Cs2GeF2BrCl3 (Fmm2) by rMS-RPBEl (remark: doubtful: it includes the strain energy of another functional's geometry) => E_mix (ref. Cs2GeF2Cl4 and Cs2GeF2Br4, both I4/mmm) 1.232 meV atom⁻¹